{"compound": "KH", "space_group": "Fm-3m", "system": "temperature: 600, bands: hse06, doping: 20", "method": "r2SCAN's bands fitted to HSE06's (with spin-orbit coupling)", "band gap (+) or band overlap (−) of the band structure used, in HSE06 with SOC [eV]": 4.50}
{"compound": "Cs2Ni3S4", "space_group": "P6_3/mmc", "system": "temperature: 600, bands: hse06, doping: 21", "method": "r2SCAN's bands fitted to HSE06's (with spin-orbit coupling)", "band gap (+) or band overlap (−) of the band structure used, in HSE06 with SOC [eV]": 2.39}
{"compound": "B1 lithium hydride", "system": "temperature: 600, bands: hse06, doping: 20", "method": "r2SCAN's bands fitted to HSE06's (with spin-orbit coupling)", "band gap (+) or band overlap (−) of the band structure used, in HSE06 with SOC [eV]": 3.97}
{"compound": "Y2SiCl2", "space_group": "P6_3mc", "system": "temperature: 600, bands: hse06, doping: 20", "method": "r2SCAN's bands fitted to HSE06's (with spin-orbit coupling)", "band gap (+) or band overlap (−) of the band structure used, in HSE06 with SOC [eV]": 0.35}
{"compound": "Sr2PdH4", "space_group": "Pnma", "system": "temperature: 600, bands: hse06, doping: 20", "method": "r2SCAN's bands fitted to HSE06's (with spin-orbit coupling)", "band gap (+) or band overlap (−) of the band structure used, in HSE06 with SOC [eV]": 2.52}
{"compound": "Li4CaBi2", "space_group": "R-3m", "method": "r2SCAN's bands fitted to HSE06's (with spin-orbit coupling)", "band gap (+) or band overlap (−) of the band structure used, in HSE06 with SOC [eV]": 0.36}
{"compound": "KNa2Ag3Sb2", "space_group": "R-3m", "system": "temperature: 600, bands: hse06, doping: 20", "method": "r2SCAN's bands fitted to HSE06's (with spin-orbit coupling)", "band gap (+) or band overlap (−) of the band structure used, in HSE06 with SOC [eV]": 0.74}
{"compound": "cotunnite-type lead(II) bromide", "space_group": "Pnma", "system": "temperature: 600, bands: hse06, doping: 20", "method": "r2SCAN's bands fitted to HSE06's (with spin-orbit coupling)", "band gap (+) or band overlap (−) of the band structure used, in HSE06 with SOC [eV]": 3.40}
{"compound": "Ca2AlVO6", "space_group": "P2_1/c", "system": "temperature: 600, bands: hse06, doping: 21", "method": "r2SCAN's bands fitted to HSE06's (with spin-orbit coupling)", "band gap (+) or band overlap (−) of the band structure used, in HSE06 with SOC [eV]": 3.03}